PtSnSe4 (C2/m) was studied in optB88-vdW (remark: doubtful: the gap is so narrow that the bands may be crossed or inverted), where its theoretical bandgap equals 0.04 eV.
Pd9Te16N2 (R3m) (far pair) was studied in HISS, where its mean density of states in a window of roughly ±0.4 eV centred on E_F equals 0.383 states/eV per atom.
Within PBEsol, ZrAu3 (Pmmn) is found to have a mean density of states in a window of roughly ±0.2 eV centred on E_F of 0.475 states/eV per atom.
Cd3MgSSe3 (Cm) was studied in r2SCAN, where its lattice constant a equals 15.71 Å, its lattice constant b equals 4.269 Å and its unit cell dimension c equals 7.369 Å.